{"formula": "Si(100)-(2×1) with 0.5 ML NH₂ and 0.5 ML H (one of each on every dimer, NH₂ all on one side of the row)", "case": "band of the bend of SiH bonded to three Si (mixed with the Si-N stretch of NH2 bonded to Si; 7 modes per cell) at the reacting site after the step N-H* + HfCl4 → N-HfCl3* + HCl, 1.2 nm² cell", "xc": "rev-vdW-DF2", "remark": "not checked against measurements; the product may have lower forms; less sure, as it couples to atoms that were held", "IR intensity per cell from the dynamic dipole normal to the surface [km/mol]": 7.6}
{"formula": "bare α-quartz SiO2(0001), closed by siloxane bridges", "case": "band of the C-H stretch of CH2 bonded to C and N (the higher in wavenumber of 2 such; one mode per cell) at the reacting site after the step Hf(NEtMe)4 → Hf(NEtMe)3* + NEtMe*, 1.4 nm² cell", "xc": "r2SCAN+rVV10", "remark": "not checked against measurements; the product may have lower forms", "IR intensity per cell from the dynamic dipole normal to the surface [km/mol]": 13}